In4GaPSb4 (Cm) | PET-MAD-S 1.6+D3(BJ) (machine-learned potential) | polycrystalline shear modulus in the Voigt-Reuss-Hill approximation: 23.65 GPa | VRH-averaged elastic modulus E: 61.08 GPa | polycrystalline Poisson's ratio ν (Hill average): 0.291 | empirical Vickers hardness estimate: 3.571 GPa | polycrystalline P-wave velocity: 3.794 km s⁻¹ | polycrystalline transverse sound velocity: 2.058 km s⁻¹
Sn$_2$Ni$_2$CuAg$_3$ (Pm) | PET-OMat-S (machine-learned potential) | polycrystalline shear modulus in the Voigt-Reuss-Hill approximation: 16.06 GPa | VRH-averaged elastic modulus E: 45.76 GPa | polycrystalline Poisson's ratio ν (Hill average): 0.424 | polycrystalline P-wave velocity: 3.579 km s⁻¹ | polycrystalline transverse sound velocity: 1.299 km s⁻¹ | Debye temperature derived from elastic moduli: 173.7 K
NbTaTiC$_3$ (I4mm) | SevenNet-l3i5 (machine-learned potential) | polycrystalline shear modulus in the Voigt-Reuss-Hill approximation: 172.3 GPa | VRH-averaged elastic modulus E: 431.1 GPa | second-order elastic constant C$_{11}$: 508.5 GPa | second-order elastic constant C$_{12}$: 229.7 GPa | second-order elastic constant C$_{13}$: 130.4 GPa | second-order elastic constant C$_{33}$: 595.6 GPa
WMo3N4 (Fdd2) | MACE-MPA-0 (machine-learned potential) | polycrystalline shear modulus in the Voigt-Reuss-Hill approximation: 215.0 GPa | VRH-averaged elastic modulus E: 551.3 GPa | highest zone-center phonon frequency of the computed cell: 657.7 cm⁻¹ | energy relative to the C2/m ordering: 1.485 meV/atom | polycrystalline Poisson's ratio ν (Hill average): 0.282 | polycrystalline P-wave velocity: 8.012 km s⁻¹
GaAs (P6$_3$/mmc) | PET-OMat-S (machine-learned potential) | polycrystalline shear modulus in the Voigt-Reuss-Hill approximation: 11.59 GPa | VRH-averaged elastic modulus E: 33.05 GPa | E − E$_{ZB}$: 332.2 meV/atom | polycrystalline Poisson's ratio ν (Hill average): 0.425 | polycrystalline P-wave velocity: 3.826 km s⁻¹ | polycrystalline transverse sound velocity: 1.379 km s⁻¹ [measured: GaAs (F-43m): shear modulus 47 GPa (polycrystal, 298 K), Young's modulus 117 GPa, Poisson's ratio 0.24, longitudinal speed of sound 5.2 km/s (293 K), transverse speed of sound 3.35 km/s (300 K)]
Al$_2$ScSb$_3$ (P$\bar{6}$m2) | PET-OMAD-S (machine-learned potential) | polycrystalline shear modulus in the Voigt-Reuss-Hill approximation: 23.13 GPa | VRH-averaged elastic modulus E: 62.12 GPa | second-order elastic constant C$_{11}$: 92.65 GPa | second-order elastic constant C$_{12}$: 51.02 GPa | second-order elastic constant C$_{13}$: 51.83 GPa | second-order elastic constant C$_{33}$: 96.98 GPa
Hf$_3$PbBa$_2$O$_9$ (P4/mmm) | MACE-MPA-0 (machine-learned potential) | polycrystalline shear modulus in the Voigt-Reuss-Hill approximation: 92.23 GPa | VRH-averaged elastic modulus E: 233.3 GPa | second-order elastic constant C$_{11}$: 306.6 GPa | second-order elastic constant C$_{12}$: 97.19 GPa | second-order elastic constant C$_{13}$: 93.90 GPa | second-order elastic constant C$_{33}$: 306.6 GPa
Zn$_3$HgSe$_2$Te$_2$ (Pmm2) | Stillinger-Weber (force field) | polycrystalline shear modulus in the Voigt-Reuss-Hill approximation: 25.24 GPa | VRH-averaged elastic modulus E: 66.93 GPa | polycrystalline Poisson's ratio ν (Hill average): 0.326 | polycrystalline P-wave velocity: 3.946 km s⁻¹ | polycrystalline transverse sound velocity: 2.005 km s⁻¹ | Debye temperature derived from elastic moduli: 223.6 K
ordered AlP$_{0.5}$As$_{0.5}$ (R3m) | PET-OMAD-S (machine-learned potential) | polycrystalline shear modulus in the Voigt-Reuss-Hill approximation: 39.18 GPa | VRH-averaged elastic modulus E: 100.1 GPa | second-order elastic constant C$_{11}$: 135.8 GPa | second-order elastic constant C$_{12}$: 49.58 GPa | second-order elastic constant C$_{13}$: 40.32 GPa | second-order elastic constant C$_{33}$: 144.2 GPa
Ni$_2$PtZrSi$_4$ (Pm) | MACE-MPA-0 (machine-learned potential) (remark: doubtful: it relaxed to a cell whose proportions differ from the given one's by over 8%) | polycrystalline shear modulus in the Voigt-Reuss-Hill approximation: 35.28 GPa | VRH-averaged elastic modulus E: 97.83 GPa
In2GaNAs2 (Imm2) | SevenNet-0 (machine-learned potential) | polycrystalline shear modulus in the Voigt-Reuss-Hill approximation: 17.17 GPa | VRH-averaged elastic modulus E: 46.40 GPa
SnSiS4 (P-4m2) | SevenNet-l3i5+D3(BJ) (machine-learned potential) | polycrystalline shear modulus in the Voigt-Reuss-Hill approximation: 12.34 GPa | VRH-averaged elastic modulus E: 31.88 GPa | second-order elastic constant C$_{11}$: 109.2 GPa | second-order elastic constant C$_{12}$: -2.28 GPa | second-order elastic constant C$_{13}$: 11.92 GPa | second-order elastic constant C$_{33}$: 21.53 GPa
Ba2SnO4 (I4/mmm) | CHGNet 0.3.0 (machine-learned potential) | polycrystalline shear modulus in the Voigt-Reuss-Hill approximation: 39.89 GPa | VRH-averaged elastic modulus E: 104.3 GPa | second-order elastic constant C$_{11}$: 156.4 GPa | second-order elastic constant C$_{12}$: 46.14 GPa | second-order elastic constant C$_{13}$: 65.57 GPa | second-order elastic constant C$_{33}$: 147.8 GPa
elpasolite CrKRb$_2$F$_6$ | DFT-PBE | polycrystalline shear modulus in the Voigt-Reuss-Hill approximation: 15.52 GPa | VRH-averaged elastic modulus E: 40.68 GPa | second-order elastic constant C$_{11}$: 77.72 GPa | second-order elastic constant C$_{12}$: 14.81 GPa | second-order elastic constant C$_{44}$: 9.26 GPa | highest spin magnetic moment among all atomic sites: 2.808 Bohr magnetons
PtPdIr2Si4 (Pm) | PET-OMat-S (machine-learned potential) | polycrystalline shear modulus in the Voigt-Reuss-Hill approximation: 81.62 GPa | VRH-averaged elastic modulus E: 213.6 GPa
Sr2PbTiO6 (P4mm) | SevenNet-l3i5 (machine-learned potential) | polycrystalline shear modulus in the Voigt-Reuss-Hill approximation: 29.37 GPa | VRH-averaged elastic modulus E: 75.29 GPa | E − E(P4/mmm): -24.35 meV/atom | polycrystalline Poisson's ratio ν (Hill average): 0.282 | polycrystalline P-wave velocity: 4.082 km s⁻¹ | polycrystalline transverse sound velocity: 2.250 km s⁻¹
Zn$_2$HfBa (P4/mmm) | SevenNet-l3i5 (machine-learned potential) (remark: doubtful: it relaxed to a cell whose proportions differ from the given one's by over 8%) | polycrystalline shear modulus in the Voigt-Reuss-Hill approximation: 23.31 GPa | VRH-averaged elastic modulus E: 59.40 GPa | second-order elastic constant C$_{11}$: 57.80 GPa | second-order elastic constant C$_{12}$: 40.01 GPa | second-order elastic constant C$_{13}$: 29.80 GPa | second-order elastic constant C$_{33}$: 80.65 GPa
ordered InGa0.5Al0.5S3 (No. 187) | SevenNet-l3i5 (machine-learned potential) | polycrystalline shear modulus in the Voigt-Reuss-Hill approximation: 25.05 GPa | VRH-averaged elastic modulus E: 67.66 GPa | second-order elastic constant C$_{11}$: 107.7 GPa | second-order elastic constant C$_{12}$: 76.63 GPa | second-order elastic constant C$_{13}$: 49.92 GPa | second-order elastic constant C$_{33}$: 112.2 GPa
Sc3YIn2N6 (C2/m) | PET-OMAD-S (machine-learned potential) | polycrystalline shear modulus in the Voigt-Reuss-Hill approximation: 116.3 GPa | VRH-averaged elastic modulus E: 288.5 GPa
Y2Sc3N5 (C2/m) | MACE-MPA-0+D3(BJ) (machine-learned potential) | polycrystalline shear modulus in the Voigt-Reuss-Hill approximation: 148.7 GPa | VRH-averaged elastic modulus E: 353.7 GPa
InTe (R3m) | optB88-vdW | polycrystalline shear modulus in the Voigt-Reuss-Hill approximation: 11.33 GPa | VRH-averaged elastic modulus E: 28.78 GPa | second-order elastic constant C$_{11}$: 47.96 GPa | second-order elastic constant C$_{12}$: 14.56 GPa | second-order elastic constant C$_{13}$: 11.09 GPa | second-order elastic constant C$_{33}$: 26.79 GPa
Zn$_5$Ag$_5$Sr$_2$ (P6mm) | PET-OMat-S (machine-learned potential) | polycrystalline shear modulus in the Voigt-Reuss-Hill approximation: 24.70 GPa | VRH-averaged elastic modulus E: 64.92 GPa | second-order elastic constant C$_{11}$: 86.67 GPa | second-order elastic constant C$_{12}$: 36.87 GPa | second-order elastic constant C$_{13}$: 44.10 GPa | second-order elastic constant C$_{33}$: 104.7 GPa
beta-MoSi$_2$ | DFT (LDA) | polycrystalline shear modulus in the Voigt-Reuss-Hill approximation: 161.8 GPa | VRH-averaged elastic modulus E: 392.3 GPa | second-order elastic constant C$_{11}$: 444.6 GPa | second-order elastic constant C$_{12}$: 84.51 GPa | second-order elastic constant C$_{13}$: 134.6 GPa | second-order elastic constant C$_{33}$: 452.7 GPa [measured: MoSi2 (I4/mmm): Young's modulus 420 GPa; MoSi2 (tetragonal, I4/mmm): shear modulus 164.8 GPa (sample density 5.991 g/cm3, about 96% dense)]
GeSnSSe (P4/mmm) | MACE-MPA-0 (machine-learned potential) | polycrystalline shear modulus in the Voigt-Reuss-Hill approximation: 25.71 GPa | VRH-averaged elastic modulus E: 67.36 GPa | second-order elastic constant C$_{11}$: 90.34 GPa | second-order elastic constant C$_{12}$: 65.47 GPa | second-order elastic constant C$_{13}$: 18.46 GPa | second-order elastic constant C$_{33}$: 146.3 GPa